Computed values

## S-covered Rh(111) at a coverage of 4.0 S atoms/nm², starting from the clean surface, simulation cell with a 0.75 nm² cross-section parallel to the surface
r2SCAN+rVV10 results
remark: from a provisional projection; r2SCAN+rVV10's magnetism here may be an artefact
avg. ICOHP (Rh–Rh back bonds, intact), before modification, surface Rh binding 1 added S: -1.27 eV
mean ICOHP per intact Rh–Rh back bond in the modified surface, surface Rh carrying 1 added S: -1.15 eV